Simulation summary

Task: estimate the r2SCAN result for ZrTaMn3Ni [R3m].
Answer: heat of formation -0.2 eV atom⁻¹

Task: estimate the r2SCAN result for Pd2HfO5 [P2/m].
Answer: volumetric mass density 8.30 g/cc and decomposition energy ΔEd (compound minus competing phases) 100 meV atom⁻¹

Q: What does r²SCAN+DMFT at 600 K with a fixed double counting, paramagnetic give for MoMn3Al2Ge2 [P-4m2] (double counting: fixed, kelvin: 600)?
A: The calculated paramagnetic-phase band gap from dynamical mean-field theory is 0.0 eV and the largest instantaneous local magnetic moment along one axis from DMFT is 3.23 Bohr magnetons.

Q: What does r²SCAN+U give for Fe2TiO5 [#63]?
A: The magnetic moment per atom is 0.0 μB per atom.

Task: estimate the r2SCAN result for CdBe2O3 [#36].
Answer: magnetic moment per atom 0.0 μB per atom

Q: What does r²SCAN+U give for the (3-1-21) face of MnTe6O13 [#148]?
A: The E_surf is 0.4 J/m^2.

Task: estimate the r²SCAN+rVV10 result for Al2RhSe5 [#31].
Answer: volumetric mass density 4.92 g/cc, decomposition energy ΔEd (compound minus competing phases) 39 meV atom⁻¹, cohesion energy 4.13 eV atom⁻¹ and electronic DOS g(EF) 0.23 per eV per atom

Task: estimate the r2SCAN result for PtO2 [Pnma] (no spin).
Answer: volume 11 Å³/atom

Q: What does r2SCAN give for Ti2RuOs [#225]?
A: The bulk modulus B0 is 247 GPa.

Task: estimate the r²SCAN+U result for ErNi2ScO5 [#2].
Answer: heat of formation -2.7 eV atom⁻¹

Task: estimate the r2SCAN result for Sc2CrMoN5 [P-1].
Answer: max. atomic moment 2.37 Bohr magnetons, saturation magnetization 0.00 T and energy by which FM order is favored over the best competing order -93 meV per magnetic atom

Q: What does r²SCAN+U+rVV10 give for CuSiO3 [#51]?
A: The magnetic moment per atom is 0.0 μB per atom.

Task: estimate the r²SCAN+rVV10 result for MgTe [#160].
Answer: heat of formation -0.9 eV atom⁻¹
In experiments on MgTe (phase not stated), the formation enthalpy is -50 kcal/mol (298 K).

Task: estimate the the RPA on a reaction (on r²SCAN's orbitals) result for Cu3TaSe3S [#160].
Answer: −ΔE_RPA for O2 uptake 5.51 eV per molecule

Task: estimate the r2SCAN result for YNb3O6 [#12].
Answer: magnetic moment per atom 0.0 μB per atom

Task: estimate the r²SCAN+rVV10 result for the (110) face of PbPo [#225].
Answer: E_surf 0.4 J/m^2

Q: What does r2SCAN give for ThZr3Pt4 [#51]?
A: The volume is 20 Å³/atom.

Q: What does r²SCANh give for CaCu2O3 [C2/c]?
A: The calculated energy gap is 2.4 eV.

Task: estimate the r²SCAN+rVV10 result for CuTiS2 [#43].
Answer: magnetic moment per atom 0.0 μB per atom

Task: estimate the r²SCAN+rVV10 result for Cu5Sn2Ta2Te10 [#81].
Answer: heat of formation -0.3 eV atom⁻¹

Task: estimate the r²SCAN+U result for KU2O6 [#99].
Answer: decomposition energy ΔEd (compound minus competing phases) 35 meV atom⁻¹

Q: What does r2SCAN give for CsFeSiO4 [C2]?
A: The magnetic moment per atom is 0.0 μB per atom.

Q: What does r²SCAN+rVV10 give for Ca2PbTe3 [#139]?
A: The modulus of elasticity in shear is 26 GPa and the modulus of elasticity is 65 GPa.

Task: estimate the r²SCAN+rVV10 result for YCuTeS [Pnma].
Answer: modulus of elasticity in shear 24 GPa and modulus of elasticity 64 GPa